Simulation summary

Rb$_{2}$CdZn$_{2}$O$_{4}$(110) surface in C2/m, 6.5 Å thick layer by r²SCAN+D4 → electron affinity 2.10 eV
VOF(001) surface in P4$_{1}$2$_{1}$2, 7.6 Å thick layer by HSE → electron affinity 3.01 eV
Zn3SSeTe(100) surface in Imm2, #44, 6.1 Å film by GGA-PBEsol → electron affinity 3.78 eV
rhombohedral HoOF(0001) surface, 12.5 Å thick layer by GGA-PBEsol (remark: doubtful: the run may have ended in a false, metastable or unconverged electronic or spin state) → electron affinity 4.83 eV
Ba$_{5}$P$_{4}$(001) surface in Cmce, 4.2 Å thick layer by mBEEF → electron affinity 1.59 eV
Ca$_{3}$N$_{2}$(10-10) surface in R-3c, 3.5 Å thick layer by HSE → electron affinity 1.64 eV
YBr$_{3}$, neutral Y monovacancy in a sheet, periodic cell with 32 atoms by HSE → electron affinity 5.78 eV
ZrPtSSe$_{3}$ in Cm, atomically thin sheet, 2L by r²SCAN+D3(BJ) (remark: doubtful) → electron affinity 4.88 eV
Na$_{2}$PtS$_{2}$(010) surface in Immm, 9.9 Å thick layer by r²SCAN → electron affinity 4.81 eV
FeBi$_{2}$HfO$_{6}$(010) surface in P2$_{1}$/c, 9.0 Å thick layer by GGA-PBEsol → electron affinity 3.81 eV
KAgF$_{6}$(11-20) surface in R-3m, 3.8 Å thick layer by LDA → electron affinity 8.44 eV
Ag$_{2}$AlF$_{5}$(100) surface in Immm, 9.2 Å thick layer by GGA-PBEsol → electron affinity 4.77 eV
CaVO$_{3}$, (100) thin film, ≈8 Å thick, O → Se substitution at the outermost O sites by HSE (remark: doubtful) → electron affinity 5.22 eV
rhombohedral NaN$_{3}$(10-10) surface, 6.3 Å thick layer by LDA → electron affinity 3.13 eV
Cu$_{2}$SnCl$_{6}$ in R-3, atomically thin sheet, 1 ML by HSE06+D3 → electron affinity 4.52 eV
MoSeTe in Imm2, sheet, 1 layer by r²SCAN+rVV10 → electron affinity 3.96 eV